1. BNb3Si3Ta2 [Cmcm]: PBE volume 14.8 Å³/atom
2. I4Li3SSb [P21]: r2SCAN+D4 volume 34.7 Å³/atom
3. Th3SiC [Cmcm]: r²SCAN volume 24.2 Å³/atom
4. GeNi2Tm [Pnma]: r²SCAN formation energy from the elements -0.65 eV atom⁻¹
5. Br3Sr2 [P63mc]: r²SCAN mass per unit volume 4.13 g/cm3, decomposition energy ΔEd (compound minus competing phases) 28 meV/atom, energy of cohesion 3.67 eV atom⁻¹
6. Fe2O(AsO4) [Pnma]: r2SCAN+U formation energy from the elements -1.57 eV atom⁻¹
7. ZnMnF4 [I41md]: a study of an altermagnet's splitting in HSE06 (with r2SCAN+U+rVV10's k-mesh correction) HSE06 mean altermagnetic band splitting 0.064 eV
8. KNa2Sb3Zn3 [P-6m2]: HSE06 calculated Eg 1.40 eV
9. alpha-lithium metaborate: r2SCAN, under hydrostatic pressure B (hydrostatic compression) 34 GPa
10. Na2Se2Sr [P-3m1], gap: G0W0, wavelength: 589, thickness: 500: r2SCAN+rVV10 with independent particles and G0W0's gap, where absorption reaches 1 per μm photon energy at α = 1 × 10⁴ cm⁻¹ 4.30 eV
11. EuCdBi2 [I4/mmm]: r²SCAN formation energy from the elements -0.58 eV atom⁻¹
12. Cs3Fe2S4 [P2/m]: r²SCAN mass per unit volume 3.74 g/cm3, decomposition energy ΔEd (compound minus competing phases) 26 meV/atom, energy of cohesion 3.69 eV atom⁻¹